Computed values

- amorphous mixed oxide of indium, gallium and zinc in the atomic proportions 2:1:2, Zn atom (neighbours O at 1.93, 1.94 and 1.97 Å; H at 1.63 Å; nearest metal Zn at 3.06 Å; 1.63 Å from the defect) at interstitial H (charge -1; as H on metal; nearest metals Zn at 1.6 Å, In at 1.9 Å, Ga at 3.4 Å, Zn at 3.5 Å and Zn at 3.5 Å): HSE06 ΔSCF on r²SCAN geometries (remark: not checked against measurements; a learned potential made the glass; usually not the lowest form at this charge; without the cell's charged background, about 0.2 eV higher per unit of positive charge) Zn 2p XPS binding energy shift vs. the mean over Zn atoms in the defect-free film 0.28 eV
- amorphous mixed oxide of indium, gallium and zinc in the atomic proportions 2:1:3, Zn atom (neighbours O at 1.88, 1.89 and 1.91 Å; nearest metal Ga at 3.20 Å; 2.55 Å from the defect) at an O vacancy (charge +2; the missing O was bonded to 1 Ga and 3 Zn; nearest metals Zn at 2.3 Å, Zn at 2.4 Å, Zn at 2.6 Å, Ga at 3.0 Å and Zn at 3.4 Å): HSE06 ΔSCF on r²SCAN geometries (remark: not checked against measurements; a learned potential made the glass; without the cell's charged background, about 0.2 eV higher per unit of positive charge) Zn 2p XPS binding energy shift vs. the mean over Zn atoms in the defect-free film 0.85 eV
- amorphous Ga-Zn-O with Ga:Zn = 1:2, Zn atom (neighbours O at 1.92, 1.96 and 2.00 Å; H at 1.65 Å; nearest metal Zn at 2.62 Å; 1.65 Å from the defect) at an O vacancy holding one H (charge +1; as H on metal; the missing O was bonded to 1 Ga and 3 Zn; nearest metals Zn at 1.8 Å, Zn at 1.9 Å, Zn at 2.8 Å, Ga at 3.0 Å and Zn at 3.2 Å): HSE06 ΔSCF on r²SCAN geometries (remark: not checked against measurements; a learned potential made the glass; includes a lasting rearrangement of the glass; without the cell's charged background, about 0.2 eV higher per unit of positive charge) Zn 2p XPS binding energy shift vs. the mean over Zn atoms in the defect-free film 0.33 eV
- amorphous In-Ga-Zn oxide (In:Ga:Zn = 1:1:4), Zn atom (neighbours O at 1.91, 1.93 and 2.00 Å; H at 1.75 Å; nearest metal Zn at 2.82 Å; 1.75 Å from the defect) at an O vacancy holding one H (charge -1; as H on metal; the missing O was bonded to 1 In and 3 Zn; nearest metals Zn at 1.7 Å, Zn at 1.9 Å, Zn at 2.0 Å, In at 2.4 Å and Zn at 3.6 Å): r²SCAN ΔSCF (remark: not checked against measurements; a learned potential made the glass; it may ionize in a larger cell; metals trap two of the electrons, and in HSE06 such forms are almost never as stable as charge +1; includes a lasting rearrangement of the glass; without the cell's charged background, about 0.2 eV higher per unit of positive charge) Zn 2p XPS binding energy shift vs. the mean over Zn atoms in the defect-free film 0.16 eV
- amorphous Ga-Zn-O with Ga:Zn = 1:1, Zn atom (neighbours O at 1.96, 2.01, 2.02 and 2.03 Å; nearest metal Zn at 2.80 Å; 1.61 Å from the defect) at an O vacancy (charge +2; the missing O was bonded to 2 Ga and 1 Zn; nearest metals Zn at 1.6 Å, Ga at 2.2 Å, Ga at 2.6 Å, Zn at 3.2 Å and Ga at 3.3 Å): HSE06 ΔSCF on r²SCAN geometries (remark: not checked against measurements; a learned potential made the glass; includes a lasting rearrangement of the glass; without the cell's charged background, about 0.2 eV higher per unit of positive charge) Zn 2p XPS binding energy shift vs. the mean over Zn atoms in the defect-free film 0.73 eV
- monoclinic Ga<sub>2</sub>O<sub>3</sub>, Hf on the Ga site next to Zn on the Ga site, charge 0, on the Ga site with 6 O at 1.94 to 2.07 Å, atom: Zn with 6 O at 1.99 to 2.29 Å, part of the defect: HSE06 ΔSCF on r²SCAN geometries (remark: such values missed their lab check, which had only other elements) Zn 2p BE shift referenced to the zinc-on-gallium defect with charge -1 0.58 eV
- amorphous Ga-Zn oxide (Ga:Zn = 1:5), Zn atom (with a share of the trapped electrons; neighbours O at 1.95, 1.99 and 2.04 Å; nearest metal Zn at 2.41 Å; 1.83 Å from the defect) at an O vacancy holding one H (charge -1; as H on metal; the missing O was bonded to 4 Zn; nearest metals Zn at 1.6 Å, Zn at 1.8 Å, Zn at 1.8 Å, Zn at 2.5 Å and Zn at 3.4 Å): HSE06 ΔSCF on r²SCAN geometries (remark: not checked against measurements; a learned potential made the glass; metals trap two of the electrons, and in HSE06 such forms are almost never as stable as charge +1; without the cell's charged background, about 0.2 eV higher per unit of positive charge) Zn 2p XPS binding energy shift vs. the mean over Zn atoms in the defect-free film -0.32 eV
- zinc-blende ZnSe, Sn on the Zn site, charge 0, atom: Zn with 4 Se at 2.44 to 2.46 Å, 4.1 Å from the defect: PBEsol ΔSCF on r²SCAN geometries (remark: such values missed their lab check, which had only other elements) Zn 2p binding energy shift with respect to the pristine bulk 0.01 eV
- amorphous In-Zn-O with In:Zn = 1:1, Zn atom (neighbours O at 1.95, 1.95 and 2.08 Å; H at 1.61 Å; nearest metal Zn at 2.72 Å; 1.61 Å from the defect) at interstitial H (charge -1; as H on metal; nearest metals Zn at 1.6 Å, Zn at 1.6 Å, In at 2.9 Å, In at 2.9 Å and In at 3.2 Å): HSE06 ΔSCF on r²SCAN geometries (remark: not checked against measurements; a learned potential made the glass; usually not the lowest form at this charge; includes a lasting rearrangement of the glass; without the cell's charged background, about 0.2 eV higher per unit of positive charge) Zn 2p XPS binding energy shift vs. the mean over Zn atoms in the defect-free film 0.11 eV
- amorphous In-Ga-Zn oxide (In:Ga:Zn = 2:1:1), nearest metal to an H on metal at an O vacancy holding one H (charge -1; with two electrons trapped on metals): LAK ΔSCF on r²SCAN geometries (remark: not checked against measurements; a learned potential made the glass; without the cell's charged background, about 0.2 eV higher per unit of positive charge; most sites may ionize in a larger cell; some sites include a lasting rearrangement of the glass; most sites are probably less stable than at charge +1) minimum Zn 2p core-level binding-energy shift over 13 Zn sites (relative to the Zn mean in the defect-free film) -0.53 eV, highest Zn 2p core-level shift among 13 Zn sites, relative to the mean Zn 2p binding energy of the defect-free film 0.44 eV, Zn 2p core-level shift (CLS) from the mean Zn 2p binding energy of the defect-free film, averaged over the 9 sites with 3 O and 1 H nearest neighbours 0.08 eV, Zn 2p core-level shift (CLS) from the mean Zn 2p binding energy of the defect-free film, averaged over the 4 sites with 4 O and 1 H nearest neighbours -0.23 eV
- amorphous mixed oxide of indium, gallium and zinc in the atomic proportions 3:1:1, Zn atom (with a share of the trapped electrons; neighbours O at 1.94, 2.10 and 2.41 Å; nearest metal Ga at 2.43 Å; 2.78 Å from the defect) at interstitial H (charge -1; as a hydroxyl; nearest metals In at 2.6 Å, Zn at 2.8 Å, In at 2.8 Å, In at 2.9 Å and In at 3.0 Å): LAK ΔSCF on r²SCAN geometries (remark: not checked against measurements; a learned potential made the glass; it may ionize in a larger cell; metals trap two of the electrons, and in HSE06 such forms are almost never as stable as charge +1; includes a lasting rearrangement of the glass; without the cell's charged background, about 0.2 eV higher per unit of positive charge) Zn 2p XPS binding energy shift vs. the mean over Zn atoms in the defect-free film -0.06 eV
- amorphous Ga-Zn-O with Ga:Zn = 5:1, Zn atom (neighbours O at 1.92, 2.00, 2.04 and 2.12 Å; nearest metal Ga at 3.08 Å; 2.84 Å from the defect) at interstitial H (charge +1; as a hydroxyl; nearest metals Ga at 2.3 Å, Zn at 2.4 Å, Zn at 2.8 Å, Ga at 3.0 Å and Ga at 3.3 Å): HSE06 ΔSCF on r²SCAN geometries (remark: not checked against measurements; a learned potential made the glass; without the cell's charged background, about 0.2 eV higher per unit of positive charge) Zn 2p XPS binding energy shift vs. the mean over Zn atoms in the defect-free film 0.67 eV
- amorphous mixed oxide of indium, gallium and zinc in the atomic proportions 1:1:2, Zn atom (neighbours O at 1.84, 1.85 and 1.99 Å; nearest metal Ga at 2.96 Å; 2.58 Å from the defect) at an O vacancy (charge +2; the missing O was bonded to 2 Ga and 1 Zn; nearest metals Zn at 2.6 Å, Ga at 2.9 Å, Ga at 3.0 Å, Zn at 3.1 Å and Zn at 3.2 Å): LAK ΔSCF on r²SCAN geometries (remark: not checked against measurements; a learned potential made the glass; includes a lasting rearrangement of the glass; without the cell's charged background, about 0.2 eV higher per unit of positive charge) Zn 2p XPS binding energy shift vs. the mean over Zn atoms in the defect-free film 0.62 eV
- amorphous mixed oxide of indium, gallium and zinc in the atomic proportions 3:2:1, Zn atom (neighbours O at 1.88, 1.92, 2.12 and 2.16 Å; nearest metal Ga at 3.04 Å; 2.79 Å from the defect) at interstitial H (charge +1; as a hydroxyl; nearest metals In at 2.5 Å, Zn at 2.5 Å, Zn at 2.8 Å, In at 2.9 Å and In at 3.0 Å): r²SCAN ΔSCF (remark: not checked against measurements; a learned potential made the glass; without the cell's charged background, about 0.2 eV higher per unit of positive charge) Zn 2p XPS binding energy shift vs. the mean over Zn atoms in the defect-free film 0.36 eV